## Sr2PtAuN (strontium platinum gold nitride) (space group P4/mmm), neutral Sr vacancy, cell size N_atoms = 30
GGA-PBEsol results
density of states within about 0.4 eV of the Fermi level: 0.407 states/eV per atom

## TaNb7P8 (tantalum niobium phosphide) (space group Cmm2), neutral Nb vacancy (site 1 of 4), cell size N_atoms = 32
r2SCAN meta-GGA results
density of states within about 0.4 eV of the Fermi level: 0.385 states/eV per atom

## TiIr2Cu intermetallic (space group P4/mmm)
HSEsol results
density of states within about 0.4 eV of the Fermi level: 0.606 states/eV per atom

## La3Ag3In intermetallic (space group P-1)
r2SCAN meta-GGA results
density of states within about 0.4 eV of the Fermi level: 0.998 states/eV per atom

## Cr3WMo2C6 (space group P3m1), neutral Mo vacancy (site 1 of 2), 48-atom cell
r2SCAN+SOC results
density of states within about 0.4 eV of the Fermi level: 0.315 states/eV per atom

## L12 Ir3Ta (space group Pm-3m)
optB88-vdW results
density of states within about 0.4 eV of the Fermi level: 0.415 states/eV per atom

## Mn5Si3-type Si3Zr5, Fe replacing Si, 1-in-12 replacement
r2SCAN+rVV10 results
density of states within about 0.4 eV of the Fermi level: 0.574 states/eV per atom
spin polarisation near the Fermi level: 0.60 %
net spin moment of the cell: 2.588 μB
largest spin moment on one atom: 2.704 μB

## ScInBiO2 (scandium indium bismuth oxide) (space group I4mm)
GGA-PBEsol results
density of states within about 0.4 eV of the Fermi level: 0.217 states/eV per atom
energy of mixing from Sc2BiO2 and In2BiO2 in the I4/mmm structure: 6.699 meV/atom